First-principles data

PET-MAD-S 1.6 (machine-learned potential) gives tetragonal Li2PbGeSe4 in I-4, #82 an average volume per atom of 28 Å^3/atom.
WC predicts that spinel zinc ferrite in Fd-3m, #227 (NSP calculation) (remark: doubtful: it includes the strain energy of another functional's geometry) has an energy relative to the ferromagnetically initialized state of -207.8 meV per Fe atom.